First-principles data

Co₂Sn₂Ge in P3̄m1, no. 164 (on the lattice of Co2Al2Ge) was studied in HSE06, where its calculated band gap equals 0.00 eV.
Li₃AsSe₄ in P4̄3m, no. 215 was studied in SCAN+rVV10, where its calculated band gap equals 0.30 eV.
Within HSE06, Mg₃Zn₂S₃Se₂ in R3m, no. 160 (at 3 GPa) is found to have a calculated band gap of 3.33 eV.
Mo₄W₅ in P3̄m1, no. 164 was studied in HISS+SOC, where its calculated band gap equals 0.00 eV.
Within HSE06, Lu2Mn3NiGe4 in C222 is found to have a calculated band gap of 0.00 eV.
YSc3O8 in Cm (+0.8% biaxial strain in the (010) plane) was studied in HSE06, where its calculated band gap equals 5.30 eV.
VNi₂Ga in P4/mmm, no. 123 was studied in AM05, where its calculated band gap equals 0.00 eV.
Within PBE0+SOC, Al₂GeS in I4̄2d, no. 122 (-0.5% biaxial strain in the (110) plane) is found to have a calculated band gap of 2.40 eV.